CePt2Al2 (P4/nmm) by DFT-PBEsol -> heat of formation -1.0 eV per atom
Sc4TiCd5 (P4/mmm), +1% biaxial strain in the (110) plane by HISS -> net spin moment 0.1 μB per atom